Compound  System  Method  Remark  Energy barrier for hopping into an adjacent Ti vacancy [eV]
substitutional Au on the Ti site in amorphous Ti₃₈B₂₅N₃₇  average over sites  r2SCAN  not checked against measurements; a learned potential made the glass; only 2 sites gave a value; sites were chosen for an easy hop of the host's atom  0.62